DFT results

compound & symmetry & theory & remark & result \\
\hline
NaCsTeCl$_6$ & P312, no. 149 & r²SCAN+rVV10 & - & electron band mass 2.70 m0 \\
U$_2$CdTl$_2$Se$_6$ & C2/m, no. 12 & r²SCAN+rVV10 & - & total magnetic moment per atom 0.00 μB/atom \\
Sn$_3$Ag$_2$I$_8$ & C2/m, no. 12 & r²SCAN+rVV10 & - & Ag 4d PDOS per atom integrated over occupied states 9.9; occupied Ag 4d band centre relative to the VBM -3.43 eV; Sn 5s PDOS per atom integrated over occupied states 2.0; occupied Sn 5s band centre relative to the VBM -5.52 eV; Sn 5p PDOS per atom integrated over occupied states 1.7; I 5p PDOS per atom integrated over occupied states 5.3 \\
Al$_4$Au$_3$PdLa$_2$ & P$\bar{4}$m2, no. 115 & r²SCAN & - & spectral reflectance R(λ) at 450 nm 51 %; spectral reflectance R(λ) at 550 nm 50 %; spectral reflectance R(λ) at 633 nm 55 %; spectral reflectance R(λ) at 650 nm 57 % \\
ZnCuPd & I4mm, no. 107 & r²SCAN & - & real part of the dielectric function at 633 nm -9.4; imaginary dielectric function ε$_2$(633 nm) 11 \\
Al$_8$Cr$_4$Tm & I4/mmm, no. 139 & r²SCAN & 4f moments left out & d ln M/d ln V 1.04; bulk modulus 97.8 GPa \\
WCa$_3$O$_6$ & C2/m, no. 12 & r²SCAN & - & modulus of rigidity 57.7 GPa; Young's modulus 151 GPa; transverse contraction ratio 0.31; ρ 5.08 g/cc; bulk modulus 128 GPa; Ranganathan–Ostoja-Starzewski anisotropy index 1.4 \\
ZrCoRu2B & P4/mmm & r²SCAN & - & EFG V$_{zz}$ (B) 0.08 ×10²¹ V/m²; (V$_{xx}$ − V$_{yy}$)/V$_{zz}$ at the B site 0.00; B quadrupolar coupling constant C$_Q$ (absolute value) 0.082 MHz; B NQR frequency ν$_{NQR}$ (highest line) 0.041 MHz \\
La$_2$LiCsO$_4$ & Cmcm, no. 63 & r²SCAN & - & EFG V$_{zz}$ (Cs) 9.23 ×10²¹ V/m²; (V$_{xx}$ − V$_{yy}$)/V$_{zz}$ at the Cs site 0.47; Cs quadrupolar coupling constant C$_Q$ (absolute value) 0.765 MHz; Cs NQR frequency ν$_{NQR}$ (highest line) 0.160 MHz; EFG V$_{zz}$ (Li) 0.196 ×10²¹ V/m²; (V$_{xx}$ − V$_{yy}$)/V$_{zz}$ at the Li site 0.30 \\
Hf$_2$PrLiN$_4$ & Cmcm, no. 63 & r²SCAN & 4f levels left out & calculated minimum direct energy gap 0.57 eV; calculated energy gap including spin-orbit interaction 0.29 eV; calculated min. direct gap (incl. SOC) 0.56 eV \\
Pt$_5$Rh$_2$Fe & Fmmm, no. 69 & r²SCAN & metallic, and in good metals electrons carry most of the heat & K/μ 2.57; longitudinal wave speed c$_L$ 4.62 km s⁻¹; transverse sound velocity 2.34 km s⁻¹; mean sound speed 2.62 km s⁻¹; θ$_{Debye}$ 319 K; minimum lattice thermal conductivity 0.86 W/m·K \\
Pt9InGa2 & P4/mmm & r²SCAN & - & Drude plasma frequency 3.81 eV; RMS Fermi velocity 3.52 ×10⁵ m/s; λ × ρ$_0$ 12.9 ×10⁻¹⁶ Ω m²; smallest principal plasma frequency 2.98 eV; plasma frequency along the direction where it is highest 4.16 eV; ρλ product along the best axis 11.0 ×10⁻¹⁶ Ω m² \\